According to DFT-r2SCAN, an extra Co atom in organosilicate glass (SiCOH) with one methyl group to three Si (charge 0, mean over cells' lowest sites) (remark: this method missed its lab check; the glass is a bond-switching model) has a NN distance around Co of 1.74 angstrom.
According to DFT-r2SCAN, substitutional Co on the Al site at a mixed-type threading dislocation with b = a + c in aluminum nitride (AlN) in P6$_3$mc, hexagonal (b = (1/3)⟨11-23⟩, u = [0001], gliding on (1-100), lowest-energy core of those found, linear defect density 1/(10.0 Å)) has a shortest interatomic distance to Co at the core in charge state -1 of 1.90 angstrom, a q_Löwdin(Co) at the dislocation core, defect charge q = -1 of 1.18 e, a local magnetic moment of Co at the dislocation core, charge state -1 (Hirshfeld partitioning) of 2.36 μB, a separation between the most favourable binding site and the centre of the dislocation core in charge state -1 of 4.2 angstrom and a Voronoi excess volume, before segregation, of its most favourable core site at charge -1 of 6.3 %.
According to DFT-r2SCAN, an extra Co atom in amorphous SrTiO3 (charge +1, mean over cells' lowest sites) (remark: this method missed its lab check; a learned potential made the glass) has a NN distance around Co of 1.89 angstrom.